LAK on r²SCAN geometries gives an O atom (neighbours Ga at 1.81 Å (which has 4 O), In at 2.13 Å (6 O), In at 2.20 Å (5 O), In at 2.63 Å (5 O); 2.5 Å from the defect) at an O vacancy (charge 0; the missing O was bonded to 2 In and 1 Ga; nearest metals Ga at 1.5 Å, In at 1.8 Å, In at 2.4 Å, Zn at 3.2 Å and Zn at 3.2 Å) in amorphous InGaZnO4 (cooled at 3 K/ps) (remark: such values missed their lab check; a learned potential made the glass) a ¹⁷O QCC (C_Q) of 3.41 MHz and an EFG tensor asymmetry of 0.76.